Computed values

- Pd2Zr(101) surface in I4/mmm, outermost layer Pd, subsurface Zr: r2SCAN mean of the two principal surface stresses (tension positive) 1.7 N/m
- Mg4Te3S in Pmn21, (110) surface, ending in Te over Mg and Te: r²SCAN+rVV10 mean of the two principal surface stresses (tension positive) 0.4 N/m
- Ga2PdY(010) surface in Cmcm, outermost layer Y, subsurface 2 Ga: r2SCAN mean of the two principal surface stresses (tension positive) 0.9 N/m
- La2MgZnS5 in Cmc21, (010) surface, ending in S over Mg: r2SCAN mean of the two principal surface stresses (tension positive) 2.2 N/m
- Al8Cu4Tb(110) surface in I4/mmm, outermost layer a half-occupied layer of TbCu2, subsurface 2 Al: r2SCAN mean of the two principal surface stresses (tension positive) 1.1 N/m
- DyFeO3 orthoferrite(001) surface, outermost layer 2 O, subsurface O: r²SCAN+U (remark: 4f levels left out) mean of the two principal surface stresses (tension positive) 2.2 N/m
- Mg5Zn2(20-1) surface in C2/c, outermost layer MgZn, subsurface Mg: r2SCAN mean of the two principal surface stresses (tension positive) 0.5 N/m
- Ba4InIr3O12(20-1) surface in C2/m, outermost layer a half-occupied layer of In, subsurface Ba: r2SCAN mean of the two principal surface stresses (tension positive) 0.1 N/m